First-principles data

At the DFT (r2SCAN) level, HfPSe (space group Immm, No. 71) shows a theoretical band-gap energy of 0.00 eV.
At the DFT (r2SCAN) level, WPdPt (space group Imm2) shows an Im ε_inter at ħω = 3 eV of 27 and an Im ε_inter at ħω = 5 eV of 9.5.
At the DFT (r2SCAN) level, SrPd2Al10 (space group Cmcm, No. 63) shows an average Bader volume of Sr of 17.6 Å3, an average Bader volume of Pd of 28.1 Å3 and an average Bader volume of Al of 14.8 Å3.
According to DFT (r2SCAN), La2Pd3Ge4Si (space group P-4m2, No. 115) has a lightness (L*) of 78, a colour parameter a* of 0.00, a CIE 1976 b* coordinate of 3 and a C* (CIELAB color) of 3.
At the DFT (r2SCAN) level, ScHf2Ga9 (space group P4/mmm) shows a magnitude of the Hf quadrupole coupling constant of 130 MHz and a highest zero-field quadrupole resonance frequency of the Hf nuclei of 27.8 MHz.
At the r²SCAN+U level, CaMnSiO4 (space group Cmcm) shows a bulk modulus B0 of 122 GPa.
According to r²SCAN shifted to the HSE06 gap, SrAl2Ge2O8 (space group P-3, No. 147) has a direct-transition absorption onset at α = 1 × 10⁴ cm⁻¹ of 6.20 eV, a theoretical onset–gap separation (E_onset − E_gap) of 0.46 eV, a direct-transition absorption onset at α = 10 × 10⁴ cm⁻¹ of 6.98 eV, a direct optical absorption coefficient α at λ = 589 nm of 0.00 per μm and a limiting efficiency of a 0.5-micrometre-thick solar cell based on the direct absorption spectrum of 0.0 %.
At the DFT (r2SCAN) level, CsPb (space group I41/acd, No. 142) shows an average Bader volume of Cs of 45.1 Å3 and an average Bader volume of Pb of 52.3 Å3.
According to DFT (r2SCAN), V4ZnAsN2 (space group P-6m2, No. 187) has a DOS at EF of 0.55 per eV per atom.
According to DFT (r2SCAN), TiVMoAl (space group F-43m, No. 216) has a shear modulus of elasticity of 71.3 GPa, a Young's modulus of 186 GPa, a ν of 0.30, a density of 6.09 g cm⁻³, a bulk modulus (K) of 156 GPa and a universal anisotropic index of 0.39.
At the hybrid DFT (HSE06) level, USbS (space group P4/nmm) shows a theoretical band-gap energy of 0.00 eV.
According to r²SCAN shifted to the HSE06 gap, Cs3Rb2ReO6 (space group C2/m, No. 12) has a direct-transition absorption onset at α = 1 × 10⁴ cm⁻¹ of 3.92 eV, a theoretical onset–gap separation (E_onset − E_gap) of 0.33 eV, a direct-transition absorption onset at α = 10 × 10⁴ cm⁻¹ of 4.13 eV, a direct optical absorption coefficient α at λ = 589 nm of 0.00 per μm and a limiting efficiency of a 0.5-micrometre-thick solar cell based on the direct absorption spectrum of 0.1 %.
At the DFT (r2SCAN) level, Eu2O2Te (space group I4/mmm, No. 139) (remark: metallic, and in good metals electrons carry most of the heat) shows a K/μ of 2.37, a longitudinal elastic wave velocity (vl) of 3.41 km s⁻¹, a transverse sound velocity of 1.77 km s⁻¹, a vm of 1.98 km s⁻¹, a Debye temperature θD of 213 K and a minimum phonon thermal conductivity of 0.51 W/(m K).
At the DFT (r2SCAN) level, K6SI2Cl2 (space group C2/m, No. 12) shows a r2SCAN gap without SOC of 2.48 eV.
According to DFT (r2SCAN), Zr9O2N4 (space group P-3c1) has a DOS at EF of 0.37 per eV per atom.
According to DFT (r2SCAN), HfPdAu (space group Cmmm, No. 65) has a V/N of 17.6 Å3/atom.
At the r²SCAN+rVV10 level, Rb5Cl2F3 (space group C2/m, No. 12) shows an average Bader volume of Rb of 27.1 Å3, an average Bader volume of Cl of 37.8 Å3 and an average Bader volume of F of 19.1 Å3.
According to DFT (r2SCAN), MgCoZn11 (space group C2/m, No. 12) has an elastic stiffness constant C11 of 130 GPa, an elastic stiffness constant C12 of 64.2 GPa, an elastic stiffness constant C13 of 67.4 GPa, an elastic stiffness constant C22 of 120 GPa, an elastic stiffness constant C23 of 84.8 GPa and an elastic stiffness constant C33 of 143 GPa.
At the DFT (r2SCAN) level, K8ZnTl10 (space group P4/nnc, No. 126) shows a principal component of the electric field gradient at the potassium site of 2.19 ×10²¹ V/m², an EFG asymmetry parameter η at the K site of 0.59, a magnitude of the K quadrupole coupling constant of 3.19 MHz, a highest zero-field quadrupole resonance frequency of the K nuclei of 1.68 MHz, a principal component of the electric field gradient at the zinc site of 0.006 ×10²¹ V/m² and an EFG asymmetry parameter η at the Zn site of 0.00.
According to DFT (r2SCAN), KLiCdO2 (space group C2/m) has an E_f of -1.49 eV per atom.
At the DFT (r2SCAN) level, Ag2MnSiS4 (space group I-42m, No. 121) shows an in-plane (ab) electron effective mass of 0.44 m_e and an effective electron mass in the c direction of 0.58 m_e.
At the DFT (r2SCAN) level, RbCN5O3 (space group P21/c, No. 14) shows a principal component of the electric field gradient at the rubidium site of 2.24 ×10²¹ V/m², an EFG asymmetry parameter η at the Rb site of 0.98, a magnitude of the Rb quadrupole coupling constant of 7.23 MHz, a highest zero-field quadrupole resonance frequency of the Rb nuclei of 4.16 MHz, a principal component of the electric field gradient at the carbon site of 1.43 ×10²¹ V/m² and an EFG asymmetry parameter η at the C site of 0.34.
At the DFT (r2SCAN) level, Lu3BC3 (space group Cmcm) shows an average Bader volume of Lu of 13.3 Å3, an average Bader volume of B of 4.7 Å3 and an average Bader volume of C of 17.4 Å3.
At the hybrid DFT (HSE06) level, InGa2NpCl6 (space group R3, No. 146) shows a theoretical smallest direct band-gap energy Eg,dir of 3.41 eV.